Formula, Space group, Method, Result
ZnGa2Te3S, "P1, triclinic", r2SCAN+rVV10, average partial charge on zinc by Bader partitioning 0.67 e; average partial charge on gallium by Bader partitioning 0.84 e; average partial charge on tellurium by Bader partitioning -0.48 e; average partial charge on sulfur by Bader partitioning -0.90 e
LaZn2Al5, "Immm, orthorhombic", r2SCAN, average partial charge on lanthanum by Bader partitioning 1.35 e; average partial charge on zinc by Bader partitioning -1.69 e; average partial charge on aluminum by Bader partitioning 0.41 e
TbNiGa4, Cmcm, r2SCAN, average partial charge on terbium by Bader partitioning 1.49 e; average partial charge on nickel by Bader partitioning -0.74 e; average partial charge on gallium by Bader partitioning -0.19 e
FeRh5Zn2, I4/mmm, r2SCAN, average partial charge on iron by Bader partitioning 0.80 e; average partial charge on rhodium by Bader partitioning -0.32 e; average partial charge on zinc by Bader partitioning 0.40 e
Zr4CoSn, "P4/mcc, tetragonal", r2SCAN, average partial charge on zirconium by Bader partitioning 0.86 e; average partial charge on cobalt by Bader partitioning -2.04 e; average partial charge on tin by Bader partitioning -1.42 e
CsCl5, "C2/m, monoclinic", r2SCAN+rVV10, average partial charge on cesium by Bader partitioning 0.90 e; average partial charge on chlorine by Bader partitioning -0.18 e
NaCl-type TmN, -, r2SCAN, average partial charge on thulium by Bader partitioning 1.92 e; average partial charge on nitrogen by Bader partitioning -1.92 e
RbLiCuBr4, "P-1, triclinic", r2SCAN+U+rVV10, average partial charge on rubidium by Bader partitioning 0.87 e; average partial charge on lithium by Bader partitioning 0.91 e; average partial charge on copper by Bader partitioning 0.75 e; average partial charge on bromine by Bader partitioning -0.63 e